First-principles data

Q: What does r²SCAN give for DyYbHf (P312) (remark: 4f moments left out; the magnetic order is undecided)?
A: The magnetic moment is 0.00 μB/atom.

Q: What does r2SCAN+U give for Ni5Fe6TiO16 (P2/m)?
A: The magnetic moment is 0.00 μB/atom.